1. dimagnesium tricarbide (space group Pnnm, orthorhombic), Re_Mg, doped with 4.17% rhenium: r²SCAN+D3(BJ) total spin magnetic moment of the cell 1 μB, largest local spin magnetic moment μ_spin 0.352 μB
2. Bi1 K1 P2 Se6 (space group P2₁, monoclinic), Ge_Bi, substitution level 1/4: DFT (LDA) total spin magnetic moment of the cell 1 μB, largest local spin magnetic moment μ_spin 0.288 μB
3. Ba2 Br2 C1 N2 (space group C2/m, monoclinic), Brᵢ×, calculated in a cell of 28 atoms: DFT (r2SCAN) total spin magnetic moment of the cell 1 μB, largest local spin magnetic moment μ_spin 0.096 μB
4. Ta3NbO10 (space group P1), neutral Ta vacancy (site 1 of 3), 28-atom cell: LAK total spin magnetic moment of the cell 1 μB, largest local spin magnetic moment μ_spin 0.419 μB
5. Cd7 S4 Se3 (space group R3, rhombohedral), As_S (site 1 of 2), substitution level 1/8: DFT-PBEsol (remark: doubtful: the moment doesn't fit the electron count, so bands are partly filled on this k-mesh) total spin magnetic moment of the cell 0.703 μB, largest local spin magnetic moment μ_spin 0.116 μB
6. Co4 Ga3 Ge1 (space group R3, rhombohedral), Sb_Ge, substitution level 1/4: DFT (r2SCAN) (remark: doubtful: two programs disagree under PBEsol) total spin magnetic moment of the cell 12.96 μB
7. stannite-type CZGeS, Cr_Ge, substitution level 1/5: SOGGA11 total spin magnetic moment of the cell 1.999 μB, largest local spin magnetic moment μ_spin 2.069 μB
8. Ce1 Na1 Se2 (space group R3̄m, rhombohedral), Vac_Ce×, calculated in a cell of 28 atoms: DFT (r2SCAN) total spin magnetic moment of the cell 3 μB, largest local spin magnetic moment μ_spin 0.568 μB
9. Ag3PS4 (space group Pmn21), Cr substituting for Ag (site 1 of 2), 1 in 12: DFT (LDA) total spin magnetic moment of the cell 5 μB, largest local spin magnetic moment μ_spin 4.122 μB
10. Ba2 La1 O6 Ru1 (space group P1̄, triclinic), Co_Ru, substitution level 1/4: DFT (r2SCAN) (remark: not the ground state) total spin magnetic moment of the cell 11 μB, largest local spin magnetic moment μ_spin 1.806 μB
11. dizinc titanate (space group Fd3̄m, cubic), Li_Zn, substitution level 1/8: DFT-PBEsol (remark: doubtful) total spin magnetic moment of the cell 0.493 μB, largest local spin magnetic moment μ_spin 0.031 μB
12. Ca2 Ga2 O5 (space group Ima2, orthorhombic), P_O (6-fold site), substitution level 1/20: r²SCAN+D4 total spin magnetic moment of the cell 1 μB, largest local spin magnetic moment μ_spin 0.365 μB
13. stannite-type Cu₂HgSiTe₄, Ir_Cu, substitution level 1/8: AM05 (remark: doubtful: the moment doesn't fit the electron count, so bands are partly filled on this k-mesh) total spin magnetic moment of the cell 0.691 μB, largest local spin magnetic moment μ_spin 0.248 μB
14. NiAs-type baria, Br_O, doped with 6.25% bromine: hybrid DFT (HSE06) (remark: doubtful) total spin magnetic moment of the cell 0.250 μB, largest local spin magnetic moment μ_spin 0.004 μB
15. Hf2FePtSb2 (space group I-42d), neutral Pt-on-Sb antisite, 24-atom cell: r²SCAN+rVV10 total spin magnetic moment of the cell 3 μB, largest local spin magnetic moment μ_spin 1.938 μB
16. Ca3 In1 N3 (space group Cmcm, orthorhombic), Vac_Ca× (site 2 of 2), calculated in a cell of 28 atoms: TASK total spin magnetic moment of the cell 2 μB, largest local spin magnetic moment μ_spin 0.330 μB